Calculated properties

When LaNi2AsN (Cmcm) (+4.5% shear strain between [001] and [010]) is calculated with r2SCAN, the reflectance at 589 nm is 45.19 %, the refractive index at 589 nm is 2.406, the extinction coefficient at 589 nm is 2.441, the refractive index at 193 nm is 2.076 and the extinction coefficient at 193 nm is 1.367. When B2PN (I-42d) is calculated with r2SCAN, the transverse speed of sound in a polycrystal is 8.573 km/s and the elastic Debye temperature is 1366 K.